Compound & Space group & Case & Functional & Remark & Result \\
\hline
Mg$_{14}$CdZnO$_{16}$ & Pmmm, #47 & (001) face, outermost layer Mg$_4$O$_4$, subsurface Mg$_4$O$_4$ and Mg$_4$O$_4$, from the bulk band edges & r2SCAN & - & ionisation energy 4.0 eV \\
Ta$_2$PtS$_6$ & C2/m, #12 & (20$\bar{1}$) face, outermost layer S, subsurface 2 S & r2SCAN+rVV10 & - & γ$_{surf}$ 0.2 J m-2 \\
La$_6$BO$_6$N$_3$ & Cmcm, #63 & (011) face, outermost layer ON (out of LaO$_2$N), subsurface LaO (out of LaO$_2$N) and La, from the bulk band edges & HSE06 & - & E$_{vac}$ − E$_{CBM}$ 2.0 eV \\
Pr$_3$AsS$_5$Cl$_2$ & Cc, #9 & (010) face, outermost layer 2 Cl, subsurface 3 Pr, As and 2 S, from the bulk band edges & r2SCAN & 4f levels left out & ionisation energy 5.8 eV \\
t-LaVO$_4$ & - & dysprosium substitutional on lanthanum, in the growth limit that most favours this defect & r2SCAN with HSE06 band edges & - & formation energy E$_f$ of the defect with charge 0 for a Fermi level at the top of the valence band 0.38 eV \\
La(Ru$_{0.75}$Pt$_{0.25}$)$_2$ & Fd$\bar{3}$m, #227 & disordered solid solution & r2SCAN & - & mean nearest-neighbour Ru–Ru distance 2.71 Å; mean Ru–Pt NN distance 2.77 Å; mean nearest-neighbour Pt–Pt distance 2.76 Å \\
LiBa2Cu3O6 & Fmmm & (001) surface, ending in half a plane of Ba over 2 O & r2SCAN & - & energy of occupied surface states above the valence band maximum 0.13 eV; unoccupied surface-state depth (E$_c$ − E$_{ss}$) 0.20 eV; tensile surface stress τ averaged over in-plane directions -0.1 N/m \\
m-HfO$_2$ & - & pair made of a barium substitutional on hafnium and an oxygen vacancy & r2SCAN & - & lowest energy found relative to the nearest-neighbour configuration for defects 4.87 Å apart in charge state 0 2.48 eV; lowest energy found relative to the nearest-neighbour configuration for defects 4.98 Å apart in charge state 0 2.31 eV \\